Q: What does PET-OMat-S (machine-learned potential) give for Ag6InSn in P4/mmm, No. 123?
A: The volume per atom is 19.2 A^3/atom.

Task: estimate the LDA result for ThOs2Si2 in I4/mmm, No. 139 (+3% uniaxial strain along [001]).
Answer: density of electronic states g(E) within roughly 0.2 eV on either side of the Fermi level 0.558 states/eV per atom

Task: estimate the PBE+D3(BJ) result for NbSSe in P-6m2, No. 187.
Answer: density of electronic states g(E) within roughly 0.2 eV on either side of the Fermi level 0.897 states/eV per atom

Q: What does PBEsol give for ordered Hf0.5Ti0.5Si2 in Amm2, No. 38?
A: The volume per atom is 14.9 A^3/atom.